Within r2SCAN, Y3MoO6 [#148] is found to have a ΔEf of -3.3 eV per atom. Ca3Mg3In2 [#189] was studied in PET-OMAD-S (machine-learned potential), where its ΔEf equals -0.2 eV per atom. Within LDA, BGa4P4Sb [R3m] is found to have a ΔEf of -0.1 eV per atom. Within r²SCAN+D3(BJ), Mg3ZnTi2O8 [#166] (remark: doubtful: it includes the strain energy of another functional's geometry) is found to have a ΔEf of -3.0 eV per atom. Fe3PtNi2 [#156] was studied in PET-OMat-S (machine-learned potential), where its ΔEf equals 0.0 eV per atom. Within r2SCAN, Cu3Au-type Pt3In is found to have a ΔEf of -0.4 eV per atom. IrCuGa4 [P4/mmm] was studied in r²SCAN+rVV10, where its ΔEf equals -0.3 eV per atom. Within PBEsol, KB2BiO6 [#148] is found to have a ΔEf of -1.9 eV per atom.